Simulation summary

formula	symmetry	case	method	remark	result
cubic sodium tetraselenoantimonate(211) surface	-	-	r2SCAN+rVV10	may be polar	surface energy 0.50 J/m2
orthorhombic lithium metaantimonate	Pnna	-	HSE06	-	lattice thermal conductivity along a at 300 K by the Boltzmann equation in HSE06 3.33 W/(m K); lattice thermal conductivity along b at 300 K by the Boltzmann equation in HSE06 3.54 W/(m K); lattice thermal conductivity along c at 300 K by the Boltzmann equation in HSE06 4.27 W/(m K); free path beyond which half of the heat is carried at 300 K by the Boltzmann equation in HSE06 27.3 nm; mean lattice thermal conductivity with one isotope of each element at 300 K by the Boltzmann equation in HSE06 3.74 W/(m K); share of the heat-carrying phonons' scattering that is by four-phonon collisions at 300 K by the Boltzmann equation in HSE06 20.4 %
tetragonal ScHfN$_{2}$	P4/mmm	-	r2SCAN	-	bulk modulus 252 GPa
orthorhombic KFe$_{2}$S$_{3}$	Cmcm	-	r2SCAN	-	largest atomic moment 3.07 μB; magnetisation 0.00 T
GeV3O9	Cc	-	Boltzmann equation in the hybrid HSE06	without scattering by spins	ratio of the best direction's lattice thermal conductivity to the worst's at 300 K by the Boltzmann equation in HSE06 1.29; lattice thermal conductivity in its worst direction at 300 K by the Boltzmann equation in HSE06 1.84 W/(m K); mean lattice thermal conductivity at 300 K by the Boltzmann equation in HSE06 2.06 W/(m K); mean lattice thermal conductivity in HSE06 at 300 K in grains of 50 nm 1.7 W/(m K)
tetragonal HgGa$_{4}$As$_{4}$S	I$\bar{4}$	temperature: 300, grain: 20, mass of: S, mass: 74.9	Boltzmann equation in r2SCAN+rVV10, with S's mass set to 74.9	-	mean lattice thermal conductivity at 300 K by the Boltzmann equation in r2SCAN, with one element's mass changed 3.76 W/(m K); lattice thermal conductivity in its best direction at 300 K by the Boltzmann equation in r2SCAN, with one element's mass changed 3.97 W/(m K); lattice thermal conductivity in its worst direction at 300 K by the Boltzmann equation in r2SCAN, with one element's mass changed 3.66 W/(m K); ratio of the best direction's lattice thermal conductivity to the worst's at 300 K by the Boltzmann equation in r2SCAN, with one element's mass changed 1.09; mean lattice thermal conductivity with one isotope of each element at 300 K by the Boltzmann equation in r2SCAN, with one element's mass changed 3.78 W/(m K); mean width of the phonons, as a share of their frequency, at 300 K by the Boltzmann equation in r2SCAN, with one element's mass changed 1.46 %
tetragonal ordered BeSn$_{0.5}$Si$_{0.5}$As$_{2}$(114) surface	I$\bar{4}$	-	r2SCAN	may be polar	surface energy 0.98 J/m2
tetragonal ScZr$_{2}$In	P4/mmm	-	r2SCAN+rVV10	-	shear modulus 42 GPa; Young's modulus 109 GPa
orthorhombic Ti$_{2}$VC$_{3}$	Immm	-	anisotropic Eliashberg theory in PBEsol	-	superconducting temperature by anisotropic Eliashberg theory 3.2 K
cubic MgIrSb	F$\bar{4}$3m	-	r2SCAN	-	spin polarisation of the current, negative for the minority spin 0.00 %; lowest plasma frequency of any direction 6.56 eV; highest plasma frequency of any direction 6.56 eV; resistivity times mean free path 9.1 10⁻¹⁶ Ω m²; resistivity times mean free path, along the best axis 9.1 10⁻¹⁶ Ω m²; resistivity times mean free path, along the worst axis 9.1 10⁻¹⁶ Ω m²
cubic ordered Mg$_{0.25}$Zn$_{0.75}$S	P$\bar{4}$3m	-	r2SCAN+rVV10	-	volume 20.1 Å³/atom
alpha-trizinc divanadate	-	-	r2SCAN's bands fitted to HSE06's (with spin-orbit coupling)	-	band gap of the bands used, in HSE06 with spin-orbit coupling 4.51 eV
cubic ordered ZnTe$_{0.125}$Se$_{0.875}$	F$\bar{4}$3m	-	strained cells' stresses (r2SCAN)	-	longitudinal modulus, as AMSET was given it 101 GPa
rhombohedral BiInSe$_{3}$	R3m	-	ensemble Monte Carlo (on r2SCAN's valleys corrected by HSE06)	-	mean velocity of electrons over their first 50 nm at 100 kV/cm 1.12 10⁷ cm/s; drift velocity of electrons at 100 kV/cm 0.65 10⁷ cm/s
monoclinic bismuth disulfide	C2/m	-	r2SCAN+rVV10	-	magnetic moment 0.00 μB/atom
orthorhombic ScGaTe$_{3}$	Cmc2$_{1}$	-	HSE06+D3	-	formation energy -0.90 eV/atom